Calculated properties

formula; symmetry; functional; result
YMgNS; No. 123; GGA-PBEsol; theoretical band gap 0.66 eV
TaNi3Al2; P4/mmm; GGA-PBEsol; bulk modulus 192 GPa